Simulation summary

| Formula | Space group | Case | Theory | Remark | Result | experimental value |
|---|---|---|---|---|---|---|
| Ti4CoPd | Cmmm | - | PBEsol | - | density of states within about 0.2 eV of the Fermi energy 0.772 states/eV per atom; shear modulus (VRH average) 65.53 GPa; Young's modulus (Voigt–Reuss–Hill average) 172.8 GPa; Poisson's ratio (Hill) 0.319; polycrystalline P-wave velocity 6.053 km s⁻¹; transverse sound velocity v_t of the polycrystalline aggregate 3.122 km s⁻¹ | - |
| tetragonal Ti2RhSi2 | #127 | - | optB88-vdW | - | theoretical bandgap 0.00 eV | - |
| Hg4SiGe3Te4 | P3m1 | -1.5% biaxial strain in the (0001) plane | r2SCAN | - | lattice constant a 8.255 Å; c 5.709 Å; mass density 7.683 g/cm^3; average nearest-neighbor distance ⟨d_NN⟩ 2.814 Å; shortest Te–neighbor distance in the first coordination shell 2.714 Å; d_max from Te to its first coordination shell 2.851 Å | - |
| rhombohedral CuSnAsSb | #160 | - | PBEsol | without LO-TO splitting | top zone-centre optical mode 214 1/cm | - |
| orthorhombic FeTeSe | #31 | - | GW (G0W0 from HSE06) | - | theoretical smallest direct gap 1.542 eV | - |
| tetragonal Ca2SrHf2O7 | #139 | - | HSE06 | - | theoretical bandgap 5.10 eV | - |
| tetragonal VW2 | #139 | +4.5% shear strain between [001] and [110] | HSE06 | - | lowest optical phonon frequency at Γ (imaginary shown as negative) 160.6 1/cm | - |
| rhombohedral BeCdHg3S5 | #160 | - | SevenNet-l3i5+D3(BJ) (machine-learned potential) | - | c44 10.74 GPa; Poisson's ratio (Hill) 0.426; polycrystalline P-wave velocity 3.425 km s⁻¹; transverse sound velocity v_t of the polycrystalline aggregate 1.230 km s⁻¹; θ_D from elastic constants 145.7 K | - |
| hexagonal ZrTa2C | #194 | on the lattice of ZrW2C | HSE12s+SOC | - | theoretical bandgap 0.00 eV | - |
| monoclinic Y2InCu3O6 | #12 | at 8 GPa | PET-MAD-S 1.6+D3(BJ) (machine-learned potential) | - | cell volume per atom 13.8 A^3/atom | - |
| stannite Cu2CdSnS4 | #121 | -1.2% uniaxial strain along [001] | HSE06 | - | theoretical bandgap 1.16 eV | unstrained Cu2CdSnS4 (I-42m): band gap = 1.37 eV |
| orthorhombic Ga2Al3P3As2 | #44 | at 1 GPa | PBEsol | - | lowest optical phonon frequency at Γ (imaginary shown as negative) 77.18 1/cm; ε_∞ (isotropic average) 9.735; mean long-wavelength refractive index 3.120 | - |
| tetragonal Sc2PN | #123 | at 1.5 GPa | optB88-vdW | - | lowest optical phonon frequency at Γ (imaginary shown as negative) -157.1 1/cm | - |
| rhombohedral BaPbI | #166 | +1% uniaxial strain along [11-20] | rVV10 | - | lowest optical phonon frequency at Γ (imaginary shown as negative) 38.05 1/cm | - |
| monoclinic Ac2NTeI | #12 | - | mBEEF | doubtful: it includes the strain energy of another functional's geometry | E_form -1.72 eV/atom | - |
| monoclinic Na2Al2SSe3 | #5 | on the lattice of Ag2Al2SSe3 | TASK | - | theoretical smallest direct gap 5.295 eV | - |